DFT results

r2SCAN+rVV10 gives Sb2Te3(0001) covered by SrAg5(0001) (remark: this method failed a lab check: work of separation) a W_sep of 0.92 J m-2.